{"compound": "Cl2 on the bare Y2O3(111) surface, bixbyite structure", "system": "coverage 0.52 per nm², reacted: split into Cl (on O) and Cl (on Y), 1 Cl-Cl bond opened", "method": "r2SCAN+rVV10", "remark": "not checked against measurements; other products may be lower", "reactive adsorption energy from the gas (negative if exothermic) [eV]": -2.86}
{"compound": "O2/GaN(0001), H on 3/4 of the outermost Ga atoms", "system": "coverage 0.95 per nm², reacted: O2H (with H from the surface, on Ga)", "method": "RPBE-D3//r2SCAN+rVV10", "remark": "not checked against measurements; the slab has an unscreened polarization field; other products may be lower", "reactive adsorption energy from the gas (negative if exothermic) [eV]": -1.99}